Relaxed structures from a DFT study of an adlayer of N(CH3)2 on Al-terminated D023-ZrAl3(110)

They can include metastable forms and reference structures, such as a clean host or a free molecule. Learned potentials proposed many of the starting structures, and made any amorphous part.

A slab (Al66C16H48N8Zr18), relaxed in rev-vdW-DF2 with the first 48 atoms held:
156
Lattice="12.1265 0 0 -0.2084 12.1247 0 0 0 27.5" pbc="T T F"
Al 6.063 0 6
Al 0.993 1.01 6
Al 8.05 2.021 6
Al 2.979 3.031 6
Al 10.036 4.042 6
Al 4.966 5.052 6
Al -0.104 6.062 6
Al 6.952 7.073 6
Al 1.882 8.083 6
Al 8.938 9.094 6
Al 3.869 10.104 6
Al 10.925 11.114 6
Al 3.529 0.505 7.417
Zr 10.662 1.439 7.417
Zr 5.437 2.602 7.417
Al 0.444 3.537 7.417
Al 7.502 4.546 7.417
Zr 2.508 5.481 7.417
Zr 9.41 6.644 7.417
Al 4.416 7.579 7.417
Al 11.474 8.588 7.417
Zr 6.481 9.523 7.417
Zr 1.256 10.685 7.417
Al 8.389 11.62 7.417
Al 6.063 0 8.834
Al 0.993 1.01 8.834
Al 8.05 2.021 8.834
Al 2.979 3.031 8.834
Al 10.036 4.042 8.834
Al 4.966 5.052 8.834
Al -0.104 6.062 8.834
Al 6.952 7.073 8.834
Al 1.882 8.083 8.834
Al 8.938 9.094 8.834
Al 3.869 10.104 8.834
Al 10.925 11.114 8.834
Zr 3.451 0.581 10.25
Al 10.584 1.516 10.25
Al 5.515 2.525 10.25
Zr 0.522 3.46 10.25
Zr 7.423 4.623 10.25
Al 2.43 5.558 10.25
Al 9.488 6.567 10.25
Zr 4.495 7.502 10.25
Zr 11.396 8.665 10.25
Al 6.403 9.599 10.25
Al 1.334 10.608 10.25
Zr 8.467 11.543 10.25
Al 8.04 2.015 11.544
Al 12.021 6.051 11.522
Al 3.855 10.11 11.527
Al 6.051 0.012 11.68
Al 0.999 1.023 11.732
Al 2.967 3.02 11.733
Al 10.026 4.034 11.671
Al 4.98 5.061 11.72
Al 6.941 7.065 11.689
Al 1.873 8.087 11.699
Al 8.954 9.112 11.691
Al 10.919 11.102 11.726
Zr 5.437 2.617 13.03
Zr 2.515 5.471 13.025
Zr 9.441 6.644 13.006
Zr 6.447 9.548 12.984
Zr 1.262 10.699 13.027
Zr 10.656 1.414 13.052
Al 0.411 3.528 13.294
Al 7.448 4.628 13.331
Al 4.421 7.558 13.265
Al 11.461 8.662 13.35
Al 8.383 11.583 13.286
Al 3.471 0.601 13.434
Al 8.028 2.018 14.143
Al -0.095 6.083 14.113
Al 3.836 10.09 14.114
Al 7.038 7.171 14.455
Al 8.853 9.054 14.465
Al 9.967 4.049 14.578
Al 5.841 12.109 14.623
Al 1.907 8.007 14.704
Al 0.823 1.04 14.848
Al 3.023 3.251 14.839
Al 4.967 5.255 14.804
Al 10.873 11.105 14.819
N 6.106 6.462 16.012
N 9.691 9.94 16.001
N 1.832 2.247 16.062
H 4.567 7.92 16.139
H 5.303 2.207 16.229
N 4.27 4.06 16.213
H 1.844 10.885 16.181
H 8.271 11.494 16.226
N -0.048 11.861 16.225
H 11.098 8.388 16.304
H 12.001 3.098 16.412
N 9.828 4.1 16.444
H 7.735 5.153 16.445
H 4.501 10.292 16.445
H 3.382 0.865 16.532
H 0.448 6.174 16.479
N 5.74 11.98 16.499
H 1.207 4.235 16.612
N 1.814 7.773 16.583
H 9.101 2.146 16.687
H 6.304 3.578 16.73
H 10.423 6.1 16.658
C 5.434 7.573 16.713
C 0.91 3.19 16.773
C 5.291 3.155 16.781
H 3.103 5.714 16.84
H 6.129 8.424 16.838
H 0.535 9.876 16.785
C 8.652 10.632 16.785
C 0.925 10.899 16.786
H 10.656 0.895 16.903
C 7.111 5.911 16.942
C 10.329 8.933 16.868
H 7.258 1.417 17.034
H 7.796 9.961 16.988
C 2.656 1.51 17.05
C 0.917 6.841 17.22
H 9.58 8.204 17.229
H 3.118 9.3 17.246
C 4.969 10.971 17.176
C 11.493 0.322 17.321
C 9.344 3.036 17.287
C 3.692 4.897 17.284
C 10.238 5.209 17.272
H 7.777 6.725 17.283
C 6.665 0.618 17.494
C 2.484 8.503 17.639
H 2.031 0.893 17.705
H 3.209 2.205 17.695
H 5.1 7.26 17.714
H 5.069 2.942 17.838
H 8.43 3.335 17.849
H 6.636 5.478 17.84
H 0.103 7.347 17.78
H 10.792 9.402 17.753
H 9.051 10.971 17.752
H 1.193 11.168 17.82
H 4.16 11.402 17.809
H 0.925 2.993 17.857
H 11.155 4.978 17.856
H 4.489 5.338 17.903
H 5.592 10.343 17.852
H 12.096 0.997 17.951
H 3.049 4.308 17.959
H 9.462 5.468 18.022
H 1.435 6.198 17.964
H 10.885 11.662 17.981
H 10.091 2.738 18.056
H 7.147 12.108 18.088
H 5.979 1.077 18.236
H 3.117 7.831 18.256
H 1.76 8.96 18.347

A slab (Al66C16H48N8Zr18), relaxed in rev-vdW-DF2 with the first 48 atoms held:
156
Lattice="12.1265 0 0 -0.2084 12.1247 0 0 0 27.5" pbc="T T F"
Al 6.063 0 6
Al 0.993 1.01 6
Al 8.05 2.021 6
Al 2.979 3.031 6
Al 10.036 4.042 6
Al 4.966 5.052 6
Al -0.104 6.062 6
Al 6.952 7.073 6
Al 1.882 8.083 6
Al 8.938 9.094 6
Al 3.869 10.104 6
Al 10.925 11.114 6
Al 3.529 0.505 7.417
Zr 10.662 1.439 7.417
Zr 5.437 2.602 7.417
Al 0.444 3.537 7.417
Al 7.502 4.546 7.417
Zr 2.508 5.481 7.417
Zr 9.41 6.644 7.417
Al 4.416 7.579 7.417
Al 11.474 8.588 7.417
Zr 6.481 9.523 7.417
Zr 1.256 10.685 7.417
Al 8.389 11.62 7.417
Al 6.063 0 8.834
Al 0.993 1.01 8.834
Al 8.05 2.021 8.834
Al 2.979 3.031 8.834
Al 10.036 4.042 8.834
Al 4.966 5.052 8.834
Al -0.104 6.062 8.834
Al 6.952 7.073 8.834
Al 1.882 8.083 8.834
Al 8.938 9.094 8.834
Al 3.869 10.104 8.834
Al 10.925 11.114 8.834
Zr 3.451 0.581 10.25
Al 10.584 1.516 10.25
Al 5.515 2.525 10.25
Zr 0.522 3.46 10.25
Zr 7.423 4.623 10.25
Al 2.43 5.558 10.25
Al 9.488 6.567 10.25
Zr 4.495 7.502 10.25
Zr 11.396 8.665 10.25
Al 6.403 9.599 10.25
Al 1.334 10.608 10.25
Zr 8.467 11.543 10.25
Al 8.05 2.021 11.533
Al -0.098 6.054 11.531
Al 3.862 10.112 11.531
Al 6.061 0.009 11.671
Al 0.999 1.027 11.739
Al 2.973 3.015 11.738
Al 10.038 4.033 11.671
Al 4.978 5.058 11.725
Al 6.934 7.064 11.687
Al 1.882 8.083 11.694
Al 8.957 9.102 11.687
Al 10.912 11.108 11.725
Zr 10.645 1.44 13.018
Zr 5.454 2.602 13.018
Zr 9.435 6.624 12.989
Zr 6.455 9.543 12.989
Zr 2.529 5.457 13.062
Zr 1.235 10.709 13.062
Al 7.44 4.628 13.339
Al 4.417 7.561 13.263
Al 11.473 8.605 13.263
Al 8.451 11.538 13.339
Al 3.533 0.561 13.364
Al 0.44 3.481 13.364
Al 8.049 2.02 14.118
Al -0.08 6.063 14.128
Al 3.843 10.102 14.128
Al 7.007 7.173 14.454
Al 8.884 8.994 14.453
Al 9.968 4.096 14.603
Al 5.922 12.07 14.603
Al 1.882 8.082 14.658
Al 0.904 0.854 14.848
Al 3.068 3.187 14.848
Al 4.962 5.223 14.825
Al 10.929 10.943 14.825
H 10.453 1.78 16.031
N 1.986 2.021 16.032
H 5.648 2.262 16.031
N 6.063 6.475 16.018
N 9.827 9.691 16.018
N 11.728 0.103 16.222
N 4.371 3.939 16.221
H 4.425 7.83 16.151
H 11.465 8.335 16.152
H 3.782 0.895 16.313
H 0.19 3.147 16.313
H 7.78 5.289 16.426
H 8.112 10.879 16.425
N 9.933 4.252 16.478
H 11.205 5.918 16.535
N 1.881 8.081 16.534
H 4.679 10.247 16.53
N 5.953 11.912 16.478
C 10.67 0.978 16.747
C 5.43 3.064 16.747
C 5.319 7.542 16.718
C 10.57 8.624 16.719
H 1.155 6.12 16.792
H 9.926 7.739 16.848
H 5.962 8.428 16.847
H 2.605 10.041 16.795
H 9.737 0.43 16.94
C 2.902 1.219 16.889
H 7.531 1.318 16.891
H 8.565 2.719 16.885
C 1.07 2.824 16.889
H 6.362 3.612 16.939
C 7.113 5.996 16.938
C 8.777 10.172 16.937
H 3.119 5.458 16.976
H 0.646 10.709 16.977
C 10.688 5.229 17.217
C 5.195 10.935 17.214
H 2.41 0.321 17.284
H 1.562 3.722 17.284
C 3.829 4.714 17.349
H 7.735 6.849 17.276
H 8.155 9.319 17.276
C 6.934 0.563 17.415
C 9.159 3.473 17.412
C 1.381 7.021 17.38
C 2.378 9.14 17.382
C -0.065 11.453 17.35
H 10.99 1.432 17.697
H 3.246 1.816 17.747
H 0.727 2.227 17.747
H 5.11 2.61 17.697
H 5 7.205 17.719
H 10.89 8.962 17.72
H 6.682 5.532 17.841
H 9.209 10.635 17.84
H 11.454 4.765 17.879
H 4.633 5.235 17.891
H 10.036 5.841 17.881
H 0.459 7.32 17.924
H 3.3 8.841 17.927
H 5.845 10.322 17.878
H 11.258 10.932 17.891
H 4.428 11.399 17.874
H 8.458 4.101 18.001
H 7.424 12.057 18.005
H 3.327 4.062 18.085
H 0.437 12.105 18.086
H 6.3 1.077 18.167
H 9.792 2.959 18.165
H 2.116 6.747 18.167
H 1.642 9.413 18.168

A slab (Al66C16H48N8Zr18), relaxed in rev-vdW-DF2 with the first 48 atoms held:
156
Lattice="12.1265 0 0 -0.2084 12.1247 0 0 0 27.5" pbc="T T F"
Al 6.063 0 6
Al 0.993 1.01 6
Al 8.05 2.021 6
Al 2.979 3.031 6
Al 10.036 4.042 6
Al 4.966 5.052 6
Al -0.104 6.062 6
Al 6.952 7.073 6
Al 1.882 8.083 6
Al 8.938 9.094 6
Al 3.869 10.104 6
Al 10.925 11.114 6
Al 3.529 0.505 7.417
Zr 10.662 1.439 7.417
Zr 5.437 2.602 7.417
Al 0.444 3.537 7.417
Al 7.502 4.546 7.417
Zr 2.508 5.481 7.417
Zr 9.41 6.644 7.417
Al 4.416 7.579 7.417
Al 11.474 8.588 7.417
Zr 6.481 9.523 7.417
Zr 1.256 10.685 7.417
Al 8.389 11.62 7.417
Al 6.063 0 8.834
Al 0.993 1.01 8.834
Al 8.05 2.021 8.834
Al 2.979 3.031 8.834
Al 10.036 4.042 8.834
Al 4.966 5.052 8.834
Al -0.104 6.062 8.834
Al 6.952 7.073 8.834
Al 1.882 8.083 8.834
Al 8.938 9.094 8.834
Al 3.869 10.104 8.834
Al 10.925 11.114 8.834
Zr 3.451 0.581 10.25
Al 10.584 1.516 10.25
Al 5.515 2.525 10.25
Zr 0.522 3.46 10.25
Zr 7.423 4.623 10.25
Al 2.43 5.558 10.25
Al 9.488 6.567 10.25
Zr 4.495 7.502 10.25
Zr 11.396 8.665 10.25
Al 6.403 9.599 10.25
Al 1.334 10.608 10.25
Zr 8.467 11.543 10.25
Al 8.04 2.015 11.544
Al 12.021 6.05 11.522
Al 3.855 10.11 11.527
Al 6.051 0.011 11.679
Al 1 1.023 11.732
Al 2.968 3.02 11.732
Al 10.026 4.034 11.672
Al 4.981 5.061 11.72
Al 6.942 7.064 11.689
Al 1.874 8.086 11.699
Al 8.954 9.112 11.691
Al 10.919 11.102 11.726
Zr 5.439 2.616 13.029
Zr 2.516 5.471 13.024
Zr 9.442 6.644 13.006
Zr 6.448 9.548 12.984
Zr 1.263 10.698 13.027
Zr 10.658 1.413 13.053
Al 0.413 3.527 13.294
Al 7.45 4.627 13.331
Al 4.423 7.556 13.267
Al 11.462 8.662 13.35
Al 8.384 11.583 13.286
Al 3.474 0.6 13.432
Al 8.03 2.018 14.143
Al -0.094 6.083 14.112
Al 3.837 10.089 14.113
Al 7.041 7.17 14.456
Al 8.855 9.055 14.465
Al 9.972 4.047 14.579
Al 5.844 12.108 14.622
Al 1.909 8.005 14.704
Al 0.825 1.039 14.848
Al 3.028 3.247 14.836
Al 4.97 5.253 14.803
Al 10.876 11.105 14.82
N 6.11 6.458 16.012
N 9.694 9.939 16.001
N 1.837 2.246 16.06
H 4.573 7.917 16.14
H 5.299 2.2 16.236
N 4.272 4.057 16.21
H 1.832 10.852 16.157
H 8.276 11.495 16.227
N -0.042 11.859 16.227
H 11.098 8.385 16.304
N 9.832 4.094 16.445
H 7.738 5.147 16.443
H 4.508 10.286 16.442
H 3.375 0.85 16.528
H 11.993 3.05 16.454
H 0.445 6.178 16.48
N 5.743 11.976 16.498
H 1.168 4.232 16.556
N 1.817 7.772 16.582
H 9.105 2.14 16.684
H 6.307 3.571 16.72
H 10.427 6.094 16.663
C 5.438 7.566 16.716
C 0.912 3.186 16.771
C 5.293 3.152 16.78
H 3.099 5.708 16.832
H 6.133 8.415 16.847
H 0.521 9.877 16.814
C 8.655 10.632 16.786
C 0.928 10.893 16.784
H 10.658 0.883 16.915
C 7.114 5.903 16.941
C 10.327 8.927 16.867
H 7.258 1.416 17.036
C 2.658 1.504 17.047
H 7.797 9.962 16.987
C 0.92 6.841 17.22
H 9.575 8.196 17.22
H 3.127 9.294 17.245
C 4.975 10.966 17.174
C 11.5 0.313 17.327
C 9.346 3.03 17.286
C 3.687 4.892 17.279
C 10.241 5.202 17.275
H 7.78 6.716 17.286
C 6.666 0.615 17.495
C 2.489 8.5 17.638
H 2.029 0.894 17.706
H 3.221 2.194 17.688
H 5.1 7.248 17.714
H 5.076 2.949 17.84
H 8.43 3.327 17.845
H 6.638 5.468 17.838
H 0.108 7.348 17.784
H 10.784 9.392 17.758
H 5.598 10.338 17.85
H 9.055 10.969 17.754
H 1.225 11.176 17.806
H 4.164 11.394 17.806
H 0.975 3.033 17.86
H 3.038 4.3 17.948
H 11.159 4.97 17.859
H 4.478 5.332 17.904
H 12.102 0.99 17.957
H 9.465 5.46 18.025
H 1.436 6.193 17.961
H 10.899 11.649 17.987
H 10.091 2.731 18.057
H 7.147 12.106 18.09
H 5.978 1.074 18.235
H 3.12 7.825 18.256
H 1.767 8.959 18.346

A slab (Al66C16H48N8Zr18), relaxed in rev-vdW-DF2 with the first 48 atoms held:
156
Lattice="12.1265 0 0 -0.2084 12.1247 0 0 0 27.5" pbc="T T F"
Al 6.063 0 6
Al 0.993 1.01 6
Al 8.05 2.021 6
Al 2.979 3.031 6
Al 10.036 4.042 6
Al 4.966 5.052 6
Al -0.104 6.062 6
Al 6.952 7.073 6
Al 1.882 8.083 6
Al 8.938 9.094 6
Al 3.869 10.104 6
Al 10.925 11.114 6
Al 3.529 0.505 7.417
Zr 10.662 1.439 7.417
Zr 5.437 2.602 7.417
Al 0.444 3.537 7.417
Al 7.502 4.546 7.417
Zr 2.508 5.481 7.417
Zr 9.41 6.644 7.417
Al 4.416 7.579 7.417
Al 11.474 8.588 7.417
Zr 6.481 9.523 7.417
Zr 1.256 10.685 7.417
Al 8.389 11.62 7.417
Al 6.063 0 8.834
Al 0.993 1.01 8.834
Al 8.05 2.021 8.834
Al 2.979 3.031 8.834
Al 10.036 4.042 8.834
Al 4.966 5.052 8.834
Al -0.104 6.062 8.834
Al 6.952 7.073 8.834
Al 1.882 8.083 8.834
Al 8.938 9.094 8.834
Al 3.869 10.104 8.834
Al 10.925 11.114 8.834
Zr 3.451 0.581 10.25
Al 10.584 1.516 10.25
Al 5.515 2.525 10.25
Zr 0.522 3.46 10.25
Zr 7.423 4.623 10.25
Al 2.43 5.558 10.25
Al 9.488 6.567 10.25
Zr 4.495 7.502 10.25
Zr 11.396 8.665 10.25
Al 6.403 9.599 10.25
Al 1.334 10.608 10.25
Zr 8.467 11.543 10.25
Al 8.049 2.021 11.533
Al -0.098 6.054 11.531
Al 3.862 10.113 11.531
Al 6.061 0.009 11.672
Al 0.999 1.026 11.739
Al 2.973 3.014 11.739
Al 10.037 4.033 11.671
Al 4.978 5.058 11.725
Al 6.933 7.065 11.687
Al 1.882 8.083 11.694
Al 8.956 9.102 11.687
Al 10.912 11.108 11.726
Zr 10.644 1.439 13.018
Zr 5.452 2.602 13.018
Zr 9.434 6.624 12.99
Zr 6.455 9.543 12.99
Zr 2.528 5.457 13.061
Zr 1.235 10.709 13.063
Al 7.439 4.628 13.339
Al 4.417 7.56 13.263
Al 11.473 8.605 13.265
Al 8.449 11.538 13.339
Al 3.532 0.56 13.367
Al 0.439 3.48 13.363
Al 8.046 2.018 14.119
Al -0.082 6.061 14.128
Al 3.841 10.099 14.128
Al 7.007 7.173 14.453
Al 8.883 8.995 14.454
Al 9.964 4.095 14.6
Al 5.917 12.069 14.608
Al 1.879 8.078 14.659
Al 0.906 0.857 14.849
Al 3.07 3.191 14.849
Al 4.964 5.225 14.825
Al 10.93 10.944 14.826
H 10.458 1.782 16.027
N 1.984 2.03 16.033
H 5.644 2.262 16.04
N 6.064 6.479 16.019
N 9.824 9.697 16.019
H 4.422 7.83 16.15
N 11.732 0.105 16.222
N 4.372 3.944 16.222
H 11.457 8.335 16.155
H 3.778 0.903 16.319
H 0.187 3.157 16.307
H 7.787 5.302 16.43
H 8.116 10.897 16.421
N 9.916 4.246 16.475
H 11.173 5.922 16.544
N 1.87 8.065 16.536
H 4.657 10.242 16.521
N 5.935 11.906 16.483
C 10.674 0.981 16.746
C 5.319 7.547 16.716
C 10.564 8.63 16.723
C 5.431 3.071 16.75
H 1.137 6.104 16.781
H 5.96 8.434 16.84
H 2.596 10.022 16.809
H 9.741 0.436 16.94
C 2.9 1.232 16.894
H 7.514 1.306 16.918
H 8.563 2.696 16.863
C 1.067 2.837 16.885
H 6.365 3.619 16.933
C 7.115 6.005 16.94
H 9.917 7.748 16.858
C 8.776 10.185 16.935
H 3.128 5.474 16.97
H 0.658 10.72 16.981
C 10.658 5.228 17.221
C 5.17 10.927 17.21
H 2.407 0.338 17.297
H 1.559 3.738 17.274
C 3.831 4.724 17.348
H 7.73 6.863 17.28
H 8.146 9.337 17.274
C 6.91 0.55 17.431
C 9.143 3.456 17.399
C 1.361 7.003 17.374
C 2.362 9.12 17.391
C -0.059 11.458 17.352
H 10.996 1.438 17.693
H 3.245 1.835 17.747
H 0.724 2.245 17.747
H 5.115 2.625 17.705
H 5.003 7.213 17.719
H 10.887 8.971 17.721
H 6.684 5.54 17.843
H 9.21 10.646 17.839
H 11.424 4.768 17.886
H 4.637 5.24 17.891
H 9.997 5.831 17.883
H 0.436 7.302 17.912
H 3.28 8.818 17.942
H 5.815 10.311 17.877
H 11.265 10.932 17.891
H 4.399 11.39 17.867
H 8.428 4.074 17.982
H 7.393 12.038 18.022
H 3.321 4.078 18.083
H 0.435 12.114 18.089
H 6.271 1.061 18.18
H 9.774 2.948 18.157
H 2.089 6.724 18.166
H 1.621 9.392 18.172

A slab (Al66C18H54N9Zr18), relaxed in rev-vdW-DF2 with the first 48 atoms held:
165
Lattice="12.1265 0 0 -0.2084 12.1247 0 0 0 27.5" pbc="T T F"
Al 6.063 0 6
Al 0.993 1.01 6
Al 8.05 2.021 6
Al 2.979 3.031 6
Al 10.036 4.042 6
Al 4.966 5.052 6
Al -0.104 6.062 6
Al 6.952 7.073 6
Al 1.882 8.083 6
Al 8.938 9.094 6
Al 3.869 10.104 6
Al 10.925 11.114 6
Al 3.529 0.505 7.417
Zr 10.662 1.439 7.417
Zr 5.437 2.602 7.417
Al 0.444 3.537 7.417
Al 7.502 4.546 7.417
Zr 2.508 5.481 7.417
Zr 9.41 6.644 7.417
Al 4.416 7.579 7.417
Al 11.474 8.588 7.417
Zr 6.481 9.523 7.417
Zr 1.256 10.685 7.417
Al 8.389 11.62 7.417
Al 6.063 0 8.834
Al 0.993 1.01 8.834
Al 8.05 2.021 8.834
Al 2.979 3.031 8.834
Al 10.036 4.042 8.834
Al 4.966 5.052 8.834
Al -0.104 6.062 8.834
Al 6.952 7.073 8.834
Al 1.882 8.083 8.834
Al 8.938 9.094 8.834
Al 3.869 10.104 8.834
Al 10.925 11.114 8.834
Zr 3.451 0.581 10.25
Al 10.584 1.516 10.25
Al 5.515 2.525 10.25
Zr 0.522 3.46 10.25
Zr 7.423 4.623 10.25
Al 2.43 5.558 10.25
Al 9.488 6.567 10.25
Zr 4.495 7.502 10.25
Zr 11.396 8.665 10.25
Al 6.403 9.599 10.25
Al 1.334 10.608 10.25
Zr 8.467 11.543 10.25
Al 8.035 2.015 11.519
Al 12.008 6.057 11.519
Al 3.854 10.098 11.519
Al 6.046 0 11.686
Al 1.006 1.02 11.716
Al 2.971 3.018 11.725
Al 10.019 4.042 11.686
Al 4.978 5.062 11.716
Al 6.943 7.06 11.725
Al 1.865 8.084 11.686
Al 8.951 9.103 11.716
Al 10.916 11.101 11.725
Zr 10.656 1.431 13.011
Zr 5.45 2.608 13.009
Zr 2.503 5.473 13.011
Zr 9.422 6.65 13.009
Zr 6.475 9.515 13.011
Zr 1.268 10.691 13.009
Al 0.409 3.531 13.266
Al 4.382 7.572 13.266
Al 8.355 11.614 13.266
Al 3.488 0.591 13.403
Al 7.461 4.633 13.403
Al 11.434 8.674 13.403
Al 8.021 2.007 14.098
Al 11.993 6.048 14.098
Al 3.84 10.09 14.098
Al 0.904 1.107 14.748
Al 9.989 3.98 14.673
Al 4.876 5.149 14.748
Al 1.835 8.021 14.674
Al 8.849 9.19 14.747
Al 5.808 12.063 14.674
Al 3.036 3.201 14.751
Al 7.008 7.242 14.751
Al 10.981 11.284 14.751
N 1.866 2.282 16.012
N 5.839 6.324 16.012
N 9.812 10.365 16.012
N 4.248 3.927 16.173
N 8.221 7.968 16.173
N 0.067 12.01 16.174
H 9.303 0.238 16.329
H 6.261 3.196 16.295
H 1.149 4.28 16.329
H 10.234 7.238 16.296
H 5.121 8.321 16.328
H 2.08 11.28 16.296
H 5.044 1.946 16.368
H 8.402 2.186 16.368
H 12.018 3.051 16.366
H 9.017 5.988 16.367
H 0.248 6.227 16.368
H 3.865 7.093 16.367
H 0.862 10.029 16.368
H 4.221 10.269 16.369
H 7.838 11.134 16.366
H 3.372 0.883 16.505
H 7.345 4.925 16.504
H 11.318 8.966 16.505
C 0.932 3.252 16.648
N 9.794 3.751 16.56
C 4.905 7.294 16.648
N 1.64 7.793 16.56
C 8.878 11.335 16.648
N 5.613 11.834 16.56
C 5.261 2.971 16.683
C 9.233 7.013 16.683
C 1.079 11.054 16.683
H 11.012 1.337 16.806
H 2.859 5.378 16.805
H 6.831 9.42 16.805
C 2.66 1.543 17.017
C 6.632 5.585 17.017
C 10.605 9.626 17.017
C 8.883 2.804 17.146
C 0.73 6.845 17.146
C 4.703 10.887 17.147
C 11.706 0.612 17.254
H 7.15 1.168 17.322
C 3.553 4.654 17.254
H 11.122 5.21 17.322
C 7.525 8.695 17.253
H 2.968 9.251 17.322
C 6.458 0.397 17.664
H 2.035 0.934 17.675
H 3.229 2.217 17.663
H 1.014 3.203 17.744
H 8.072 3.294 17.729
C 10.43 4.439 17.664
H 6.007 4.975 17.674
H 7.202 6.259 17.663
H 4.987 7.245 17.744
H -0.081 7.335 17.729
C 2.276 8.481 17.664
H 9.98 9.017 17.675
H 11.174 10.3 17.663
H 8.959 11.286 17.744
H 3.891 11.377 17.729
H 5.3 2.998 17.784
H 9.272 7.039 17.784
H 1.118 11.081 17.784
H 0.271 1.167 17.902
H 9.386 2.107 17.854
H 2.977 3.989 17.913
H 4.244 5.209 17.902
H 1.233 6.148 17.854
H 6.949 8.031 17.912
H 8.216 9.25 17.902
H 5.206 10.19 17.854
H 10.922 12.073 17.913
H 5.712 0.879 18.332
H 10.994 3.732 18.309
H 9.684 4.92 18.332
H 2.841 7.773 18.309
H 1.53 8.962 18.332
H 6.813 11.814 18.31

A slab (Al66C18H54N9Zr18), relaxed in rev-vdW-DF2 with the first 48 atoms held:
165
Lattice="12.1265 0 0 -0.2084 12.1247 0 0 0 27.5" pbc="T T F"
Al 6.063 0 6
Al 0.993 1.01 6
Al 8.05 2.021 6
Al 2.979 3.031 6
Al 10.036 4.042 6
Al 4.966 5.052 6
Al -0.104 6.062 6
Al 6.952 7.073 6
Al 1.882 8.083 6
Al 8.938 9.094 6
Al 3.869 10.104 6
Al 10.925 11.114 6
Al 3.529 0.505 7.417
Zr 10.662 1.439 7.417
Zr 5.437 2.602 7.417
Al 0.444 3.537 7.417
Al 7.502 4.546 7.417
Zr 2.508 5.481 7.417
Zr 9.41 6.644 7.417
Al 4.416 7.579 7.417
Al 11.474 8.588 7.417
Zr 6.481 9.523 7.417
Zr 1.256 10.685 7.417
Al 8.389 11.62 7.417
Al 6.063 0 8.834
Al 0.993 1.01 8.834
Al 8.05 2.021 8.834
Al 2.979 3.031 8.834
Al 10.036 4.042 8.834
Al 4.966 5.052 8.834
Al -0.104 6.062 8.834
Al 6.952 7.073 8.834
Al 1.882 8.083 8.834
Al 8.938 9.094 8.834
Al 3.869 10.104 8.834
Al 10.925 11.114 8.834
Zr 3.451 0.581 10.25
Al 10.584 1.516 10.25
Al 5.515 2.525 10.25
Zr 0.522 3.46 10.25
Zr 7.423 4.623 10.25
Al 2.43 5.558 10.25
Al 9.488 6.567 10.25
Zr 4.495 7.502 10.25
Zr 11.396 8.665 10.25
Al 6.403 9.599 10.25
Al 1.334 10.608 10.25
Zr 8.467 11.543 10.25
Al 3.012 3.064 11.615
Al 6.984 7.106 11.615
Al 10.957 11.147 11.615
Al 1.012 1.03 11.698
Al 8.045 2.004 11.698
Al 10.02 4.037 11.698
Al 4.985 5.072 11.698
Al 12.017 6.046 11.698
Al 1.866 8.078 11.698
Al 8.957 9.113 11.698
Al 3.864 10.088 11.698
Al 5.839 12.12 11.698
Zr 10.68 1.429 13.005
Zr 5.426 2.62 13.005
Zr 2.526 5.471 13.005
Zr 9.399 6.662 13.005
Zr 6.499 9.512 13.005
Zr 1.245 10.703 13.005
Al 3.442 0.572 13.278
Al 0.511 3.452 13.278
Al 7.415 4.613 13.278
Al 4.484 7.494 13.278
Al 11.387 8.655 13.278
Al 8.457 11.535 13.278
Al 2.936 2.988 14.313
Al 6.909 7.029 14.313
Al 10.882 11.071 14.313
Al 6.163 0.076 14.552
Al 8.121 2.122 14.553
Al 10.135 4.117 14.552
Al -0.033 6.164 14.552
Al 1.982 8.159 14.552
Al 3.94 10.206 14.553
Al 0.964 0.982 14.813
Al 4.936 5.024 14.813
Al 8.91 9.065 14.813
N 7.376 0.902 15.921
N 8.927 3.35 15.919
N 11.348 4.945 15.921
N 0.774 7.392 15.919
N 3.195 8.986 15.921
N 4.746 11.434 15.919
H 9.377 0.189 16.227
H 4.208 1.298 16.226
H 1.222 4.233 16.227
H 8.181 5.339 16.226
H 5.196 8.274 16.227
H 0.028 9.38 16.226
H 2.977 0.051 16.297
H -0.003 2.979 16.298
H 6.949 4.091 16.297
H 3.97 7.021 16.299
H 10.923 8.133 16.296
H 7.942 11.061 16.299
H 10.412 1.932 16.435
H 5.932 2.362 16.438
H 2.259 5.973 16.435
H 9.904 6.405 16.438
H 6.23 10.016 16.435
H 1.751 10.446 16.438
H 3.267 3.357 16.534
H 7.237 7.401 16.535
H 11.215 11.437 16.534
C 4.017 0.269 16.556
C 0.197 4.023 16.557
C 7.99 4.31 16.556
C 4.171 8.065 16.557
C 11.963 8.351 16.556
C 8.143 12.105 16.558
N 0.773 0.79 16.693
N 4.746 4.832 16.693
N 8.72 8.872 16.693
C 6.623 1.668 16.939
C 9.706 2.611 16.937
C 10.595 5.711 16.939
C 1.553 6.653 16.936
C 2.442 9.752 16.939
C 5.525 10.695 16.937
C 3.83 3.911 17.306
C 7.803 7.953 17.306
C 11.777 11.993 17.306
H 2.18 2.199 17.388
H 6.156 6.238 17.389
H 10.132 10.276 17.389
H 6.041 1.019 17.602
H 9.067 2.018 17.599
H 7.284 2.256 17.586
H 10.282 3.282 17.583
H 10.013 5.061 17.602
H 0.914 6.059 17.599
H 11.256 6.298 17.585
H 2.13 7.323 17.583
H 1.86 9.103 17.602
H 4.886 10.102 17.599
H 3.103 10.34 17.585
H 6.101 11.365 17.584
H 8.315 0.075 17.655
H 4.111 0.234 17.653
H 0.16 4.117 17.654
H 8.084 4.274 17.653
H 4.134 8.159 17.654
H -0.068 8.316 17.652
C 1.457 1.478 17.767
C 5.431 5.518 17.767
C 9.406 9.558 17.768
H 4.344 3.155 17.942
H 8.315 7.196 17.942
H 0.164 11.239 17.944
H 11.235 0.376 17.954
H 3.083 4.419 17.955
H 7.056 8.463 17.956
H 1.997 0.765 18.428
H 0.742 2.02 18.424
H 5.969 4.804 18.428
H 4.717 6.062 18.423
H 9.943 8.843 18.428
H 8.692 10.102 18.423
